First-principles data

| crystal | space group | method | result |
|---|---|---|---|
| RuIrMnTi | F-43m | HSE03 | electronic density of states near the Fermi level (within about 0.4 eV) 0.533 states/eV per atom; DOS spin polarization near EF 63.78 %; maximum site-projected spin moment 4.119 Bohr magnetons |
| Ti3Y5Sb8 | R-3m | MACE-MPA-0 (machine-learned potential) | heat of formation -0.8 eV/atom |